{"compound": "monoclinic AlN2Sc", "space_group": "C2/m", "system": "O incorporated on the N sublattice (next to 4 Al and 2 Sc), sublattice concentration 1/16", "method": "DFT-PBEsol", "lattice constant a [Å]": 10.05, "lattice constant b [Å]": 3.028, "lattice constant c [Å]": 5.256, "mean distance from the doped site to its 6 nearest neighbours [Å]": 2.205, "change in volume per atom [%]": -0.082}
{"compound": "rh-In2O3", "system": "Ge incorporated on the In sublattice, dopant: Ge, 12.5%", "method": "DFT (r2SCAN)", "lattice constant a [Å]": 5.482, "lattice constant c [Å]": 14.49, "mean distance from the doped site to its 6 nearest neighbours [Å]": 1.979, "change in volume per atom [%]": -1.973}